Simulation summary

Sn3P2Se6 in P-3, No. 147 was studied in PET-MAD-S 1.6 (machine-learned potential), where its wavenumber of the lowest-lying optical phonon at the Brillouin zone centre (negative if imaginary) equals 44.08 cm^-1.